r2SCAN-D4//ωB97X-D3(BJ) gives F atom loss from gaseous TaF5(AsH3) to form TaF4(AsH3) (remark: not checked against measurements) a bond dissociation energy D_0 of 6.26 eV.

ωB97M-V//ωB97X-D3(BJ) predicts that the gas-phase reaction MoO2Br2 + B(OH)(OSiH3)2 → MoO2(OB(OSiH3)2)Br + HBr (second reactant: a molecular model of boron's hydroxyl; surface modeled: silica) (remark: not checked against measurements) has an enthalpy change from reactants to products at 298 K of 19.6 kJ mol⁻¹, a Gibbs free energy change for the reaction at 100 °C and 1 bar of 29.5 kJ mol⁻¹, a Gibbs free energy change for the reaction at 200 °C and 1 bar of 33.2 kJ mol⁻¹, a Gibbs free energy change for the reaction at 300 °C and 1 bar of 37.0 kJ mol⁻¹ and a Gibbs free energy change for the reaction at 400 °C and 1 bar of 40.9 kJ mol⁻¹.

rev-vdW-DF2 gives the SiHCH3–TiSi2(131) adsorption system (Strukturbericht C54 substrate, Si/Ti termination, Miller indices in the a < b < c setting) a Bader net charge Q_ads of -0.27 e, an adsorption-induced work function change at a coverage of one adsorbate per 1.11 nm² of -0.15 eV and a highest harmonic vibrational frequency of the adsorbate of 3027 cm⁻¹.

HSE06 ΔSCF on r2SCAN geometries gives a hydroxyl's O at interstitial H (charge +1) in amorphous In-Ga-Zn oxide (In:Ga:Zn = 3:2:1) (remark: a learned potential made the glass; without the cell's charged background, about 0.2 eV higher per unit of positive charge; some sites include a lasting rearrangement of the glass) an O 1s ⟨ΔEb⟩ over 8 sites (zero at the mean O binding energy of the film without defects) of 1.39 eV, a lowest O 1s core-level shift among 8 sites, relative to the mean O 1s binding energy of the defect-free film of 1.13 eV and a maximum ΔEB(O 1s) over 8 sites, referenced to the mean for O in the defect-free film of 1.98 eV.

ωB97X-D3(BJ) gives gaseous InBr3(OMe2)⁺ (doublet, cation of: tribromo(dimethyl ether)indium) a Hirshfeld charge on In of 0.60 e, a lowest Hirshfeld (stockholder) charge at any one bromine centre of -0.07 e, a most positive stockholder (Hirshfeld) charge of any Br atom of 0.07 e, a Hirshfeld charge on the dimethyl ether ligand of 0.34 e, a Hirshfeld Nα − Nβ for the In atom of 0.01 and a least positive Hirshfeld spin population of any bromine atom of 0.00.

PBE0-D3(BJ)/SMD//B3LYP-D4 predicts that the aqueous cleavage of the Ge-H bond of Ge(SiH3)2F-H (a cluster model of SiGe) by OH⁻ (3 further explicit waters, etchant at 1 mol/L, associative path) (remark: this method missed its lab check; in ωB97M-V/SMD it lies below a neighboring minimum, so is no barrier from that side) has a Gibbs free energy of the first transition state (Ge-O bond formation and 2 H transfers) relative to the separated reactants at 25 °C of 31.5 kJ mol⁻¹.

HSE predicts that the vacancy–aluminum complex (v_O–Al_Hf) in HfZrO4 (Pc, no. 7) (polar orthorhombic phase, Hf and Zr in alternate (001) planes, charge +2, spin 1/2, on the O site with 2 Hf and 2 Zr at a mean 2.19 Å, about C1 symmetry, nucleus: Zr with 7 O at 2.01 to 2.36 Å, 2.36 Å from the atom with the most spin) (remark: the isotropic part is numerically unsure by about 3 MHz; the isotropic part lacks core polarization) has a ⁹¹Zr principal hyperfine coupling constant of smallest magnitude of 1.43 MHz, a ⁹¹Zr hyperfine interaction tensor eigenvalue of second-largest magnitude of 3.26 MHz and an A(⁹¹Zr) principal value (largest in magnitude) of 3.60 MHz.

GGA-PBEsol predicts that Rh lattice self-diffusion (remark: the same calculation in r2SCAN missed its lab check) has a migration barrier of the Rh vacancy of 2.03 eV and a migration barrier of the Rh self-interstitial of 0.18 eV.

scalar-relativistic r2SCAN gives an isolated pair of neutral Zr and Pb atoms (lowest electronic state found) an energy spacing of the two most stable electronic configurations identified at an interatomic distance of 1.4 Å of 0.24 eV, an energy spacing of the two most stable electronic configurations identified at an interatomic distance of 1.5 Å of 0.31 eV, an energy spacing of the two most stable electronic configurations identified at an interatomic distance of 1.6 Å of 0.75 eV, an energy spacing of the two most stable electronic configurations identified at an interatomic distance of 1.8 Å of 0.68 eV, an energy spacing of the two most stable electronic configurations identified at an interatomic distance of 2 Å of 0.03 eV and an energy spacing of the two most stable electronic configurations identified at an interatomic distance of 2.2 Å of 0.10 eV.

B2GP-PLYP-D3(BJ)//ωB97X-D3(BJ) predicts that gaseous IrCp(chd) (name: (1,3-cyclohexadiene)(cyclopentadienyl)iridium) (remark: not checked against measurements) has a vertical IE of 7.28 eV and a first adiabatic ionization energy of 6.79 eV.

r²SCAN predicts that a freestanding nanowire (growth direction [100], diameter 0.43 nm) of NiSi2 (Fm-3m, no. 225) (6 atoms/cell, cell formula Ni2Si4) (remark: this method missed its lab check on elements' work functions; partly reconstructed from the ideal cut; counted from a Fermi level inside its gap) has a work function of 4.34 eV.

r2SCAN+rVV10 predicts that a shorted capacitor of tetragonal (P4mm) BaTiO3 (001) between Pt(001) electrodes (17 cation planes thick, ending in BaO, at -1% biaxial strain, fcc Pt strained to fit the film, abrupt single-domain model) (remark: not checked against measurements) has a polarisation along the film normal at mid-thickness as a proportion of its bulk value of 109 %.

r²SCAN gives Hf migration by the vacancy mechanism in monoclinic ZrO2 (P21/c) (path: the lowest for long-range travel along one line, on Zr's site, paired with a vacancy of Zr, charge -4) (remark: a rival form or path lies close; not checked against measurements) a migration energy Em at ΔV/V0 = -1.5% (hydrostatic) of 2.760 eV, a migration energy Em at ΔV/V0 = +1.5% (hydrostatic) of 2.899 eV, a migration energy at -2% biaxial strain in the (001) plane of 2.807 eV, a migration energy at +2% biaxial strain in the (001) plane of 2.754 eV, a migration energy at -1% strain under uniaxial stress along [100] of 2.825 eV and a migration energy at +1% strain under uniaxial stress along [100] of 2.848 eV.

transition-state theory on rev-vdW-DF2//r2SCAN+rVV10 gives the reaction [C11H19O2]* + MoCl5 → Cl* + [C11H19O2]MoCl4* at a full inhibitor layer of 2,2,6,6-tetramethyl-3,5-heptanedione (enol) (bound by Hthd + OH* → C11H19O2* + H2O; 1.4 per nm²), less one molecule per cell, on a-SiO2 (4.1 OH/nm²) (1.45 nm² supercell, gas pressure 10 Pa) (remark: not checked against measurements; from a constrained structure, not a true saddle; one patch of a glass that a learned potential made; the slab has a lower form; with estimated vibrations) a log10 of the rate constant from the adsorbed state in s⁻¹ at 400 °C of -17.4.

HSE06//r2SCAN+rVV10 gives a rearranged form of bare β-Si3N4(0001), after replacing 1.3 N per nm² by 3 F each (1.50 nm² cell) (remark: a rebuilt layer, which a real surface needn't reach) a VBM of the upper half of the slab vs. vacuum of -7.55 eV and a lowest unoccupied state in the upper half of the slab, referenced to the vacuum level of -3.42 eV.

r2SCAN+rVV10 gives the PH3 adsorption complex on clean Ni(111) (molecular adsorbate, areal density 1.20 nm⁻²) (remark: at best metastable, as a reacted form is lower in r2SCAN+rVV10) a sum of the net atomic Bader charges over the adsorbate of -0.01 e, an adsorbate-induced work function change of -0.62 eV and an absolute value of the Hirshfeld magnetic moment on the adsorbate of 0.00 μ_B.